Calculated properties

Calculations on the intermediate in the aqueous cleavage of the Si-N bond of Si(OSi(OH)3)(OH)2-NHSiH3 (a cluster model of nitride with silica on it) by HF (3 further explicit waters, etchant at 1 mol/L, associative path; at this point: adduct) with B3LYP-D4/C-PCM yield a Si-N distance (bond to the leaving group) of 1.967 Å, a Si-F distance (new bond) of 1.729 Å and an angle between the new bond and the bond to the leaving group of 177 degrees.
Calculations on the second intermediate in the aqueous cleavage of the Si-N bond of Si(NH2)F2-NHSiH3 (a cluster model of silicon nitride) by F⁻ (3 further explicit waters, etchant at 1 mol/L, associative path; at this point: adduct) with B3LYP-D4/C-PCM yield a Si-N distance (bond to the leaving group) of 1.736 Å, a Si-O distance (new bond) of 1.686 Å and an angle between the new bond and the bond to the leaving group of 121 degrees.
Calculations on the second intermediate in the aqueous cleavage of the Si-N bond of SiF3-NHSiH3 (a cluster model of silicon nitride) by HF2⁻ with NH4⁺ (3 further explicit waters, etchant at 1 mol/L, its parts already together, associative path; at this point: adduct) with B3LYP-D4/C-PCM yield a Si-N distance (bond to the leaving group) of 1.818 Å.
With B3LYP-D4/C-PCM, we obtain for the second transition state of H3PO4-aided water attack on the silicon nitride model cluster Si(NH2)3-NHSi(OH)3 in aqueous solution (Si–N cleavage pathway) (3 further explicit waters, etchant at 1 mol/L, associative path; at this point: 2 H transfers) a Si-N distance (bond to the leaving group) of 1.739 Å and a magnitude of the imaginary frequency of 865 cm-1.
With B3LYP-D4/C-PCM, we obtain for the third transition state in the aqueous cleavage of the Si-N bond of Si(NH2)2(OH)-NHSiH3 (a cluster model of silicon nitride) by HF (3 further explicit waters, etchant at 1 mol/L, associative path; at this point: 3 H transfers) a Si-N distance (bond to the leaving group) of 1.736 Å and a magnitude of the imaginary frequency of 776 cm-1.
Calculations on the third intermediate in the aqueous cleavage of the Si-N bond of SiF3-NH2 (a cluster model of silicon nitride) by HF2⁻ (3 further explicit waters, etchant at 1 mol/L, associative path; at this point: adduct) with B3LYP-D4/C-PCM yield a Si-N distance (bond to the leaving group) of 1.940 Å, a Si-O distance (new bond) of 1.836 Å and an angle between the new bond and the bond to the leaving group of 88 degrees.
Calculations on the aqueous species Si(NHSiH3)(NH2)2–NH2 (starting species, no attack yet on the dash-marked bond) with B3LYP-D4/C-PCM yield a Si-N distance (bond to the leaving group) of 1.720 Å.
Calculations on the first intermediate in the aqueous cleavage of the Si-N bond of Si(NH2)3-NHSiH3 (a cluster model of silicon nitride) by two HF (3 further explicit waters, etchant at 1 mol/L, its parts already together, associative path; at this point: adduct) with B3LYP-D4/C-PCM yield a Si-N distance (bond to the leaving group) of 1.740 Å, a Si-F distance (new bond) of 1.724 Å and an angle between the new bond and the bond to the leaving group of 90 degrees.
With B3LYP-D4/C-PCM, we obtain for TS2 of aqueous Si-N scission by NH2O⁻ (silicon nitride modeled as the cluster SiF3-N(SiH3)2) (3 further explicit waters, etchant at 1 mol/L, associative path; at this point: Si-O forms and H transfer) a Si-N distance (bond to the leaving group) of 1.738 Å, a magnitude of the imaginary frequency of 77 cm-1, a Si-O distance (forming bond) of 2.923 Å and an angle between the forming bond and the bond to the leaving group of 176 degrees.
Calculations on the first transition state in the aqueous cleavage of the Si-N bond of Si(OH)2F-NHSiH3 (a cluster model of silicon nitride) by acid hydrolysis with H3O⁺ (3 further explicit waters, etchant at 1 mol/L, associative path; at this point: Si-O forms) with B3LYP-D4/C-PCM yield a Si-N distance (bond to the leaving group) of 1.862 Å, a magnitude of the imaginary frequency of 116 cm-1, a Si-O distance (forming bond) of 2.388 Å and an angle between the forming bond and the bond to the leaving group of 175 degrees.
Calculations on the third transition state in the aqueous cleavage of the Si-N bond of SiF-NH at a corner of the cage Si4(NH)6, whose other corners bear H (a cluster model of silicon nitride) by OH⁻ (3 further explicit waters, etchant at 1 mol/L, associative path; at this point: Si-N breaks) with B3LYP-D4/C-PCM yield a Si-N distance (bond to the leaving group) of 2.396 Å and a magnitude of the imaginary frequency of 127 cm-1.
Calculations on the first-formed intermediate in the aqueous reaction of HF2⁻ with the SiCN model cluster Si(NH2)3-NHSi(CH3)3 that breaks the silicon–nitrogen bond (3 further explicit waters, etchant at 1 mol/L, associative path; at this point: adduct) with B3LYP-D4/C-PCM yield a Si-N distance (bond to the leaving group) of 1.750 Å, a Si-F distance (new bond) of 1.721 Å and an angle between the new bond and the bond to the leaving group of 94 degrees.
Calculations on the third transition state in the aqueous cleavage of the Si-N bond of Si(NH2)2F-NH2 (a cluster model of silicon nitride) by acid hydrolysis with H3O⁺ (3 further explicit waters, etchant at 1 mol/L, associative path; at this point: 2 H transfers) with B3LYP-D4/C-PCM yield a Si-N distance (bond to the leaving group) of 1.989 Å and a magnitude of the imaginary frequency of 679 cm-1.
Calculations on the first intermediate in the aqueous cleavage of the Si-N bond of SiH3-NHSiH3 (a cluster model of hydrogen-rich nitride or polysilazane) by F⁻ (3 further explicit waters, etchant at 1 mol/L, associative path; at this point: adduct) with B3LYP-D4/C-PCM yield a Si-N distance (bond to the leaving group) of 1.765 Å, a Si-F distance (new bond) of 2.026 Å and an angle between the new bond and the bond to the leaving group of 83 degrees.
With B3LYP-D4/C-PCM, we obtain for the second TS of F⁻-induced Si–N bond scission in aqueous Si(NH2)3-N(CH3)2 (a molecular model of SiCN) (3 further explicit waters, etchant at 1 mol/L, associative path; at this point: H transfer) a Si-N distance (bond to the leaving group) of 1.936 Å and a magnitude of the imaginary frequency of 969 cm-1.
Calculations on the 2nd intermediate of Si-N scission in SiCN wet etching (etchant HF, water solvent, cluster model Si(CH3)2(NH2)-NHSiH3) (3 further explicit waters, etchant at 1 mol/L, associative path; at this point: adduct) with B3LYP-D4/C-PCM yield a Si-N distance (bond to the leaving group) of 1.972 Å, a Si-F distance (new bond) of 1.669 Å and an angle between the new bond and the bond to the leaving group of 85 degrees.
Calculations on TS2 of aqueous Si-N scission by OH⁻ (silicon nitride modeled as the cluster Si(NH2)(OH)2-N(SiH3)2) (3 further explicit waters, etchant at 1 mol/L, associative path; at this point: H transfer) with B3LYP-D4/C-PCM yield a Si-N distance (bond to the leaving group) of 1.781 Å and a magnitude of the imaginary frequency of 930 cm-1.
Calculations on the fourth intermediate in the aqueous cleavage of the Si-N bond of Si(OSiH3)2(NH2)-NHSiH3 (a cluster model of silicon oxynitride) by F⁻ (3 further explicit waters, etchant at 1 mol/L, associative path; at this point: adduct) with B3LYP-D4/C-PCM yield a Si-N distance (bond to the leaving group) of 1.965 Å, a Si-F distance (new bond) of 1.720 Å and an angle between the new bond and the bond to the leaving group of 175 degrees.
Calculations on the product complex of the gas-phase reaction Si(CH3)3(N(CH3)2) + Si(OH)3(Si(OH)3) → Si(CH3)3(Si(OH)3) + Si(OH)3(N(CH3)2) (singlet; second reactant: a molecular model of an oxygen vacancy, which is an Si-Si bond; surface modeled: silica) with ωB97X-D3(BJ) yield a Si-N distance (bond that the reaction breaks) of 5.08 Å, a Si-N Mayer bond order (bond that the reaction breaks) of 0.00, a Si-Si distance (bond that the reaction breaks) of 4.14 Å, a Si-Si Mayer bond order (bond that the reaction breaks) of 0.00, a Si-Si distance (bond that the reaction forms) of 2.32 Å and a Si-Si Mayer bond order (bond that the reaction forms) of 0.90.
Calculations on the third transition state in the aqueous cleavage of the Si-N bond of SiF2-NH in the ring SiF2NH(SiH2NH)2 (a cluster model of silicon nitride) by HF2⁻ (3 further explicit waters, etchant at 1 mol/L, associative path; at this point: Si-N breaks and H transfer) with B3LYP-D4/C-PCM yield a Si-N distance (bond to the leaving group) of 2.594 Å and a magnitude of the imaginary frequency of 105 cm-1.
With B3LYP-D4/C-PCM, we obtain for the second transition state in the aqueous cleavage of the Si-N bond of SiCl(OH)2-NHSiH3 (a cluster model of nitride with leftover Cl) by water (3 further explicit waters, in pure water, associative path; at this point: H transfer) a Si-N distance (bond to the leaving group) of 1.722 Å and a magnitude of the imaginary frequency of 366 cm-1.
Calculations on the second intermediate in the aqueous cleavage of the Si-N bond of Si(NH2)2F-NHSiH3 (a cluster model of silicon nitride) by H3PO4 (no further explicit waters, etchant at 1 mol/L, associative path; at this point: adduct) with B3LYP-D4/C-PCM yield a Si-N distance (bond to the leaving group) of 1.948 Å, a Si-O distance (new bond) of 1.665 Å and an angle between the new bond and the bond to the leaving group of 91 degrees.
With ωB97X-D3(BJ), we obtain for the gas-phase reaction Si(CH3)3(NHSi(CH3)3) + Si(O)(OSiH3)2 → Si(CH3)3(NHSi(OSiH3)2(OSi(CH3)3)) (second reactant: a molecular model of a silanone, which is an Si=O; surface modeled: silica) a Si-N distance (broken bond, in the product) of 4.30 Å, a Si-N Mayer bond order (broken bond, in the product) of 0.00, a Si-O distance (new bond in the product) of 1.66 Å, a Si-O Mayer bond order (new bond in the product) of 1.04, a Si-N distance (new bond in the product) of 1.70 Å and a Si-N Mayer bond order (new bond in the product) of 1.21.
Calculations on the second transition state in the aqueous cleavage of the Si-N bond of Si(NH2)3-NHSi(OH)3 (a cluster model of silicon nitride) by water (3 further explicit waters, in pure water, associative path; at this point: H transfer) with B3LYP-D4/C-PCM yield a Si-N distance (bond to the leaving group) of 1.927 Å and a magnitude of the imaginary frequency of 950 cm-1.